First-principles data

Compound	Symmetry	Functional	Remark	ΔEf [eV/atom]
Pd4In	No. 74	r2SCAN+rVV10	-	-0.3
Ca2HfTiO6	No. 124	r²SCAN	-	-3.6
TiTa4W5	P4/mmm	PET-OMAD-S (machine-learned potential)	-	0.0
RuFeP2	No. 11	r²SCAN	doubtful: it includes the strain energy of another functional's geometry	-0.5
WTlOCl4	No. 12	r2SCAN+rVV10	doubtful: a missing or small moment may come from starting with too little spin, or none	-1.4
CoPd2NiSi4	No. 6	r2SCAN+rVV10	doubtful: it includes the strain energy of another functional's geometry	-0.5
Mo3Zn	No. 223	HSE06	-	0.1
Mg2Sn2PAs3	Amm2	MACE-MPA-0 (machine-learned potential)	-	-0.3